DFT results

Formula & Space group & Method & Result \\
\hline
Sr3In2O5Br2 & I4/mmm & r²SCAN+rVV10 & electron DOS mass m_de 0.34 m_e; 300 K effective density of conduction-band states N_C 4.9e+18 cm⁻³; energy offset of the second conduction band from the first 1.03 eV; effective mass (holes) 0.79 m_e; density of states effective mass of holes 2.3 m_e; N_v at room temperature 8.8e+19 cm⁻³ \\
BaAg2Ga & P63/mmc & r2SCAN & real permittivity ε′ at 633 nm -6.0; optical dielectric constant (imaginary part, 633 nm) 11 \\
Ni5Pt4Au & P4/mmm & r2SCAN & Fermi-level density of states g(E_F) in the presence of SOC 1.04 per eV per atom \\
Ta2As & Pnnm & r2SCAN & elastic tensor component C11 348 GPa; elastic tensor component C12 131 GPa; elastic tensor component C13 141 GPa; elastic tensor component C22 344 GPa; elastic tensor component C23 173 GPa; elastic tensor component C33 303 GPa \\